Computed values

We ran RPBE//r2SCAN+rVV10 on the reaction 1/2 Br2(g) → Br(surface) on initially unpassivated, dimerized silicon (100) in the buckled p(2×2) structure, after adsorbing 10.2 bromine atoms per nm² (1.18 nm² cell) (remark: r2SCAN+rVV10 missed its lab check on metals; a rebuilt layer, which a real surface needn't reach) and found that its average ΔE of reaction over the coverage range from zero to the present coverage is -1.36 eV and its mean energy change of the reaction on going from 8.5 nm⁻² to this coverage is -0.81 eV.